r²SCAN+rVV10 gives a Cl atom (bonded to Ti of the surface) of reacted Si(nPr)Cl3 (split into C3H7Cl2Si (on Ti) and Cl (on Ti)) on bare TiN (100) substrate (0.86 nm⁻² coverage) (remark: other products may be lower) an adsorbate–surface Cl–Ti bond length of 2.36 Å and a height along the surface normal, measured from the adsorbate-free slab's topmost heavy atom of 2.4 Å.
r2SCAN gives atomic Ru adsorbed on the Si-terminated (210) facet of RuSi (structure type CsCl) (lowest-energy termination, no surface reconstruction) (remark: not checked against measurements; a lower path may exist; uses lower magnetic states in which it wasn't relaxed; this ideal face wouldn't be stable in equilibrium) a ν0 across [001] from the Vineyard formula of 92 THz and a magnitude of the imaginary mode frequency at the saddle point for the hop across [001] of 2.7 THz.
PBE0-D3(BJ)//ωB97X-D3(BJ) gives the reaction of RhH(CO)4 with HI to form RhI(CO)4 and H2 in the gas phase (remark: the same calculation in ωB97M-V missed its lab check on transition metals' reaction enthalpies) a heat of reaction ΔH at 298 K of -37.6 kJ mol⁻¹.
scalar-relativistic r²SCAN gives the vanadium–nickel neutral-atom pair in isolation (spin-polarized (unrestricted), lowest state found) a ⟨S²⟩ at 0.5 Å of 0.76, a ⟨S²⟩ at 0.6 Å of 3.77, a ⟨S²⟩ at 0.7 Å of 3.78, a ⟨S²⟩ at 0.8 Å of 3.78, a ⟨S²⟩ at 0.9 Å of 3.79 and a ⟨S²⟩ at 1 Å of 3.80.
r²SCAN-D4//ωB97X-D3(BJ) gives the gas-phase silylation Ru(EtCp)(dmpd) + SiH4 → Ru(SiH3)(dmpd) + EtCpH (EtCpH: 1-ethylcyclopentadiene, dmpd: 2,4-dimethylpentadienyl) (remark: not checked against measurements; the saddle lies below the separated products; part of the path wasn't followed, so the barrier may be higher) a H(TS) − H(separated reactants) at 298 K on the singlet (S = 0) surface of 116.0 kJ mol⁻¹.
PBEsol ΔSCF on r²SCAN+rVV10 geometries predicts that a surface Si atom (bonded to H and 2 Si, and to F of the adsorbate; 1.6 Å below the adsorbate-free surface's top heavy atom) beside reacted F2 (split into 2 × F (on Si)) on Si(100)(2×1) with 0.5 ML NH2 and 0.5 ML H paired on each dimer, with NH2 confined to one side of the row (0.85 nm⁻² coverage) (remark: other products may be lower) has a Si 2p3/2 BE (vs. E_vac of the adsorbate-free surface, one-point calibration to experiment) of 104.66 eV and a binding energy offset of the silicon 2p3/2 photoemission peak from the substrate's own peak of 1.27 eV.
r²SCAN on HSE06 geometries predicts that Os on Ga's site in InGaZnO4 (P2/m) (Ga and Zn ordered in rows, charge +2, spin 1/2, about Cs symmetry, nucleus: Zn with 4 O at 1.92 to 2.05 Å, 3.26 Å from the atom with the most spin, mean of 2 alike) (remark: the isotropic part lacks core polarization) has a ⁶⁷Zn isotropic hyperfine interaction A_iso of 8.48 MHz and a b(⁶⁷Zn) (hyperfine convention A∥ = a + 2b) of 0.41 MHz.
detailed balance with unit sticking on optB88-vdW//rev-vdW-DF2 predicts that AlH(CH3)Cl adsorbed on the Al/Ni termination of NiAl(110) (remark: the same calculation in rev-vdW-DF2 missed its lab check on binding energies) has a log10 of the desorption rate constant in s⁻¹ at 200 °C of -1.9, a log10 of the desorption rate constant in s⁻¹ at 300 °C of 1.4 and a log10 of the desorption rate constant in s⁻¹ at 400 °C of 3.7.